Computed values

Calculations on an O atom (bonded to 1 Ga and 2 Zn; 2.35 Å from the defect) at interstitial H (charge -1; as a hydroxyl; nearest metals Ga at 2.5 Å, Ga at 2.5 Å, Zn at 2.6 Å, Zn at 2.7 Å and Ga at 3.1 Å) in amorphous Ga-Zn-O with Ga:Zn = 2:1 with LAK on r2SCAN geometries (remark: such values missed their lab check; a learned potential made the glass; metals trap two of the electrons, and in HSE06 such forms are almost never as stable as charge +1; includes a lasting rearrangement of the glass; the sign means little, as η is near 1) yield a ¹⁷O quadrupolar coupling constant C_Q of 4.40 MHz.
Calculations on an O atom (bonded to 1 In and 3 Ga; 3.11 Å from the defect) at an O vacancy holding one H (charge +1; as H on metal; the missing O was bonded to 1 In and 2 Ga; nearest metals Ga at 1.9 Å, Ga at 2.0 Å, In at 2.3 Å, In at 3.3 Å and Ga at 3.5 Å) in amorphous In-Ga-O with In:Ga = 1:2 with LAK on r2SCAN geometries (remark: such values missed their lab check; a learned potential made the glass) yield a ¹⁷O quadrupolar coupling constant C_Q of 1.83 MHz.
With LAK on r2SCAN geometries, we obtain for an O atom (bonded to 3 In; 2.94 Å from the defect) at an O vacancy (charge +2; the missing O was bonded to 2 In, 1 Ga and 1 Zn; nearest metals In at 2.3 Å, In at 2.3 Å, Zn at 2.5 Å, Ga at 2.9 Å and Ga at 3.2 Å) in InGaZnO₄ with an amorphous structure (remark: such values missed their lab check; a learned potential made the glass) a ¹⁷O quadrupolar coupling constant C_Q of 4.76 MHz.
With r2SCAN, we obtain for an O atom (bonded to 2 In and 1 Zn; 1.47 Å from the defect) at interstitial H (charge +1; as a hydroxyl; nearest metals Zn at 2.2 Å, Zn at 2.3 Å, In at 2.4 Å, Zn at 2.8 Å and In at 2.9 Å) in amorphous In-Zn-O with In:Zn = 1:1 (remark: such values missed their lab check; a learned potential made the glass) a ¹⁷O quadrupolar coupling constant C_Q of 3.15 MHz and an EFG tensor asymmetry of 0.76.
With LAK on r2SCAN geometries, we obtain for an O atom (bonded to 1 In and 3 Zn; 3.47 Å from the defect) at an O vacancy (charge 0; the missing O was bonded to 1 In and 3 Zn; nearest metals Zn at 1.7 Å, Zn at 1.8 Å, In at 2.0 Å, Zn at 2.4 Å and In at 3.3 Å) in amorphous In-Zn oxide (In:Zn = 1:3) (remark: such values missed their lab check; a learned potential made the glass) a ¹⁷O quadrupolar coupling constant C_Q of -1.41 MHz.
With HSE06 on r2SCAN geometries, we obtain for an O atom (bonded to 1 Ga and 3 Zn; 2.01 Å from the defect) at an O vacancy (charge +2; the missing O was bonded to 1 Ga and 2 Zn; nearest metals Zn at 1.9 Å, Ga at 2.4 Å, Zn at 2.5 Å, Ga at 2.8 Å and Zn at 3.6 Å) in a-In–Ga–Zn–O with cation ratio In:Ga:Zn = 1:3:6 (remark: such values missed their lab check; a learned potential made the glass) a ¹⁷O quadrupolar coupling constant C_Q of 4.85 MHz.
With HSE06 on r2SCAN geometries, we obtain for an O atom (bonded to 2 Ga and 1 Zn; 3.30 Å from the defect) at interstitial H (charge +1; as a hydroxyl; nearest metals In at 2.5 Å, Zn at 2.5 Å, Zn at 2.5 Å, Ga at 2.9 Å and In at 3.2 Å) in a-In–Ga–Zn–O with cation ratio In:Ga:Zn = 1:1:2 (remark: such values missed their lab check; a learned potential made the glass) a ¹⁷O quadrupolar coupling constant C_Q of 5.30 MHz.
Calculations on an O atom (bonded to 2 Ga and 2 Zn; 3.09 Å from the defect) at interstitial H (charge -1; as a hydroxyl; nearest metals Zn at 2.4 Å, Zn at 2.5 Å, Ga at 2.5 Å, Ga at 2.8 Å and In at 3.2 Å) in a-In–Ga–Zn–O with cation ratio In:Ga:Zn = 1:1:4 with LAK on r2SCAN geometries (remark: such values missed their lab check; a learned potential made the glass; it may ionize in a larger cell; metals trap two of the electrons, and in HSE06 such forms are almost never as stable as charge +1; includes a lasting rearrangement of the glass) yield a ¹⁷O quadrupolar coupling constant C_Q of 4.44 MHz.
Calculations on an O atom (bonded to 3 Ga; 2.56 Å from the defect) at interstitial H (charge +1; as a hydroxyl; nearest metals Ga at 2.2 Å, Ga at 2.3 Å, Ga at 2.6 Å, Ga at 2.9 Å and Ga at 2.9 Å) in Ga₂O₃ with an amorphous structure with LAK on r2SCAN geometries (remark: such values missed their lab check; a learned potential made the glass; includes a lasting rearrangement of the glass) yield a ¹⁷O quadrupolar coupling constant C_Q of 4.79 MHz.
Calculations on an O atom (bonded to 2 In and 1 Ga; 3.88 Å from the defect) at interstitial H (charge -1; as a hydroxyl; nearest metals Ga at 2.3 Å, In at 2.5 Å, In at 2.8 Å, In at 3.1 Å and In at 3.4 Å) in amorphous In-Ga-O with In:Ga = 1:1 with r2SCAN (remark: such values missed their lab check; a learned potential made the glass; metals trap two of the electrons, and in HSE06 such forms are almost never as stable as charge +1; includes a lasting rearrangement of the glass) yield a ¹⁷O quadrupolar coupling constant C_Q of 4.53 MHz and an EFG tensor asymmetry of 0.71.
Calculations on an O atom (bonded to 1 In, 1 Ga and 2 Zn; 3.63 Å from the defect) at an O vacancy (charge +2; the missing O was bonded to 1 In, 2 Ga and 1 Zn; nearest metals In at 2.2 Å, Ga at 2.2 Å, Ga at 2.4 Å, Zn at 3.1 Å and Ga at 3.2 Å) in amorphous In-Ga-Zn oxide (In:Ga:Zn = 4:2:3) with LAK on r2SCAN geometries (remark: such values missed their lab check; a learned potential made the glass; the structure isn't a minimum in HSE06) yield a ¹⁷O quadrupolar coupling constant C_Q of 1.83 MHz.
With HSE06 on r2SCAN geometries, we obtain for an O atom (bonded to 3 In and 1 Ga; 3.99 Å from the defect) at interstitial H (charge -1; as H on metal; nearest metals Zn at 1.7 Å, Zn at 1.8 Å, In at 2.6 Å, In at 2.9 Å and Ga at 3.0 Å) in a-In–Ga–Zn–O with cation ratio In:Ga:Zn = 5:1:6 (remark: such values missed their lab check; a learned potential made the glass; usually not the lowest form at this charge) a ¹⁷O quadrupolar coupling constant C_Q of -4.86 MHz.
With HSE06 on r2SCAN geometries, we obtain for an O atom (bonded to 2 In and 1 Zn; 3.59 Å from the defect) at interstitial H (charge +1; as a hydroxyl; nearest metals Zn at 2.3 Å, Ga at 2.4 Å, Zn at 2.9 Å, Zn at 3.0 Å and In at 3.0 Å) in a-In–Ga–Zn–O with cation ratio In:Ga:Zn = 2:1:1 (remark: such values missed their lab check; a learned potential made the glass; the structure isn't a minimum in HSE06) a ¹⁷O quadrupolar coupling constant C_Q of 3.98 MHz.
With LAK on r2SCAN geometries, we obtain for an O atom (bonded to 1 In and 2 Ga; to 1 In, 1 Ga and 1 Zn without the defect; 1.62 Å from the defect) at an O vacancy (charge +2; the missing O was bonded to 1 In and 2 Ga; nearest metals In at 1.8 Å, Ga at 2.1 Å, Ga at 2.9 Å, Zn at 3.2 Å and Ga at 3.3 Å) in a-In–Ga–Zn–O with cation ratio In:Ga:Zn = 1:2:1 (remark: such values missed their lab check; a learned potential made the glass) a ¹⁷O quadrupolar coupling constant C_Q of 6.20 MHz.
With HSE06 on r2SCAN geometries, we obtain for an O atom (bonded to 2 In, 1 Ga and 1 Zn; 2.99 Å from the defect) at an O vacancy holding one H (charge -1; as H on metal; the missing O was bonded to 2 In and 2 Zn; nearest metals Zn at 2.0 Å, In at 2.3 Å, In at 2.4 Å, Ga at 2.5 Å and Zn at 2.6 Å) in a-In–Ga–Zn–O with cation ratio In:Ga:Zn = 3:1:1 (remark: such values missed their lab check; a learned potential made the glass; it may ionize in a larger cell; metals trap two of the electrons, and in HSE06 such forms are almost never as stable as charge +1) a ¹⁷O quadrupolar coupling constant C_Q of -1.87 MHz.
Calculations on an O atom (bonded to 1 In and 3 Ga at 1.94 to 2.28 Å) in a-In–Ga–Zn–O with cation ratio In:Ga:Zn = 1:4:1 (melt-quench model no. 2, without defects) with r2SCAN with semicore states (remark: such values missed their lab check; a learned potential made the glass) yield a ¹⁷O quadrupolar coupling constant C_Q of 1.51 MHz.
Calculations on an O atom (bonded to 2 In, 1 Ga and 1 Zn; 3.79 Å from the defect) at an O vacancy holding one H (charge -1; as H on metal; the missing O was bonded to 1 In and 2 Zn; nearest metals Zn at 1.9 Å, Zn at 2.2 Å, In at 2.4 Å, In at 2.8 Å and Zn at 3.1 Å) in a-In–Ga–Zn–O with cation ratio In:Ga:Zn = 2:1:3 with LAK on r2SCAN geometries (remark: such values missed their lab check; a learned potential made the glass; it may ionize in a larger cell; metals trap two of the electrons, and in HSE06 such forms are almost never as stable as charge +1) yield a ¹⁷O quadrupolar coupling constant C_Q of 3.21 MHz.
Calculations on an O atom (bonded to 3 In; 3.55 Å from the defect) at interstitial H (charge -1; as H on metal; nearest metals In at 2.0 Å, In at 2.0 Å, In at 2.5 Å, In at 3.0 Å and Zn at 3.1 Å) in amorphous In-Ga-Zn oxide (In:Ga:Zn = 10:1:1) with r2SCAN (remark: such values missed their lab check; a learned potential made the glass; usually not the lowest form at this charge) yield a ¹⁷O quadrupolar coupling constant C_Q of 4.03 MHz and an EFG tensor asymmetry of 0.34.
With LAK on r2SCAN geometries, we obtain for an O atom (bonded to 2 Ga and 1 Zn; 3.47 Å from the defect) at an O vacancy holding two H (charge +2; as one H on metal and a hydroxyl; the missing O was bonded to 2 Ga and 1 Zn; nearest metals Ga at 1.7 Å, Zn at 1.9 Å, Ga at 2.5 Å, Ga at 3.1 Å and In at 3.5 Å) in amorphous In-Ga-Zn oxide (In:Ga:Zn = 1:3:2) (remark: such values missed their lab check; a learned potential made the glass) a ¹⁷O quadrupolar coupling constant C_Q of 5.46 MHz.
Calculations on an O atom (neighbours Ga at 1.87 Å (which has 5 O), In at 2.10 Å (6 O), In at 2.10 Å (5 O); 2.39 Å from the defect) at an O vacancy (charge +2; the missing O was bonded to 3 In and 1 Zn; nearest metals In at 2.4 Å, In at 2.4 Å, In at 2.5 Å, Zn at 2.5 Å and Zn at 3.2 Å) in a-In–Ga–Zn–O with cation ratio In:Ga:Zn = 4:1:1 with LAK on r2SCAN geometries (remark: such values missed their lab check; a learned potential made the glass; the sign means little, as η is near 1) yield a ¹⁷O quadrupolar coupling constant C_Q of 4.15 MHz and an EFG tensor asymmetry of 0.93.
With HSE06 on r2SCAN geometries, we obtain for an O atom (bonded to 4 In; 2.97 Å from the defect) at an O vacancy holding one H (charge +1; as H on metal; the missing O was bonded to 3 In; nearest metals In at 2.1 Å, In at 2.3 Å, In at 3.1 Å, In at 3.7 Å and In at 3.9 Å) in In₂O₃ with an amorphous structure (remark: such values missed their lab check; a learned potential made the glass; includes a lasting rearrangement of the glass) a ¹⁷O quadrupolar coupling constant C_Q of 2.21 MHz.
Calculations on an O atom (bonded to 3 In and 1 Zn; 3.71 Å from the defect) at interstitial H (charge -1; as H on metal; nearest metals In at 1.8 Å, Zn at 1.9 Å, In at 2.3 Å, Ga at 2.5 Å and Zn at 3.4 Å) in a-In–Ga–Zn–O with cation ratio In:Ga:Zn = 5:1:3 with LAK on r2SCAN geometries (remark: such values missed their lab check; a learned potential made the glass; usually not the lowest form at this charge; the sign means little, as η is near 1) yield a ¹⁷O quadrupolar coupling constant C_Q of 1.46 MHz.
Calculations on an O atom (bonded to 2 In and 1 Ga; 3.65 Å from the defect) at interstitial H (charge -1; as a hydroxyl; nearest metals In at 2.6 Å, In at 2.8 Å, In at 2.8 Å, In at 2.9 Å and Ga at 3.0 Å) in amorphous In-Ga-O with In:Ga = 3:1 with r2SCAN (remark: such values missed their lab check; a learned potential made the glass; the structure isn't a minimum in HSE06; it may ionize in a larger cell; metals trap two of the electrons, and in HSE06 such forms are almost never as stable as charge +1; includes a lasting rearrangement of the glass) yield a ¹⁷O quadrupolar coupling constant C_Q of 4.06 MHz and an EFG tensor asymmetry of 0.80.
Calculations on an O atom (bonded to 2 In and 1 Zn at 1.91 to 2.14 Å) in a-In–Ga–Zn–O with cation ratio In:Ga:Zn = 2:2:1 (melt-quench model no. 7, without defects) with HSE06 on r2SCAN geometries (remark: such values missed their lab check; a learned potential made the glass) yield a ¹⁷O quadrupolar coupling constant C_Q of 3.26 MHz.